With HSE06, we obtain for O substituting for C (site 2 of 2) in Y2C2Se [P-1] (1 in 12) (remark: doubtful: the cell isn't fully relaxed) an electronic DOS in a window of about ±0.4 eV centered on the Fermi energy of 0.178 states/eV per atom. Calculations on a Pb-on-Al substitution (Pb_Al) (10-fold site) in orthorhombic Hf₂TiRh₂NiAl₃ [No. 38] (substituted fraction x = 1/9) with v2-sregTM yield an electronic DOS in a window of about ±0.4 eV centered on the Fermi energy of 0.473 states/eV per atom.